[GGA-PBEsol] orthorhombic ordered TaTiSi₁.₅Ge₀.₅ (Pmm2, No. 25), 2 + 2 superlattice: average distance between Ta and its 12 nearest neighbours = 2.817 angstrom